compound; system; theory; remark; result
isolated neutral S–Hf atom pair; zero of energy at infinitely separated atoms, lowest electronic state obtained; scalar-relativistic ωB97M-V; not checked against measurements; "interaction energy (0.6 Å apart) 865.8 eV; interaction energy (0.7 Å apart) 508.6 eV; interaction energy (0.8 Å apart) 314.3 eV"
isolated neutral Kr–La atom pair; zero of energy at infinitely separated atoms, lowest electronic state obtained; scalar-relativistic LDA; not checked against measurements; "interaction energy (0.35 Å apart) 7906.1 eV; interaction energy (0.4 Å apart) 5400.1 eV; interaction energy (0.45 Å apart) 3833.3 eV; interaction energy (0.5 Å apart) 2823.3 eV; interaction energy (0.6 Å apart) 1635.8 eV; interaction energy (0.7 Å apart) 965.9 eV"
an isolated pair of neutral H and N atoms; lowest electronic state found, relative to the separate atoms; scalar-relativistic LDA; not checked against measurements; "interaction energy (0.6 Å apart) 7.271 eV; interaction energy (0.7 Å apart) 1.017 eV; interaction energy (0.8 Å apart) -2.108 eV; interaction energy (0.9 Å apart) -3.549 eV"
isolated neutral N–V atom pair; zero of energy at infinitely separated atoms, lowest electronic state obtained; scalar-relativistic Hartree-Fock; not checked against measurements; "interaction energy (0.35 Å apart) 988.4 eV; interaction energy (0.4 Å apart) 716.0 eV; interaction energy (0.45 Å apart) 529.8 eV; interaction energy (0.5 Å apart) 392.2 eV; interaction energy (0.6 Å apart) 212.5 eV; interaction energy (0.7 Å apart) 114.2 eV"
isolated neutral Be–F atom pair; zero of energy at infinitely separated atoms, lowest electronic state obtained; scalar-relativistic ωB97M-V; not checked against measurements; "interaction energy (0.05 Å apart) 7544.6 eV; interaction energy (0.07 Å apart) 4848.0 eV; interaction energy (0.1 Å apart) 2929.3 eV; interaction energy (0.125 Å apart) 2077.7 eV; interaction energy (0.15 Å apart) 1533.1 eV; interaction energy (0.2 Å apart) 900.5 eV"
an isolated pair of neutral In and Ir atoms; lowest electronic state found, relative to the separate atoms; scalar-relativistic r2SCAN; not checked against measurements; "interaction energy (0.9 Å apart) 462.7 eV; interaction energy (1 Å apart) 291.8 eV"
pair of neutral Na atoms in vacuum; zero of energy at infinitely separated atoms, lowest electronic state obtained; scalar-relativistic LDA; not checked against measurements; "interaction energy (0.35 Å apart) 841.9 eV; interaction energy (0.4 Å apart) 594.2 eV; interaction energy (0.45 Å apart) 432.0 eV; interaction energy (0.5 Å apart) 323.7 eV; interaction energy (0.6 Å apart) 199.6 eV; interaction energy (0.7 Å apart) 138.1 eV"
an isolated pair of neutral He and Nb atoms; lowest electronic state found, relative to the separate atoms; scalar-relativistic LDA; not checked against measurements; "interaction energy (0.7 Å apart) 73.09 eV; interaction energy (0.8 Å apart) 45.83 eV; interaction energy (0.9 Å apart) 29.37 eV; interaction energy (1 Å apart) 18.95 eV; interaction energy (1.1 Å apart) 11.87 eV; interaction energy (1.2 Å apart) 7.222 eV"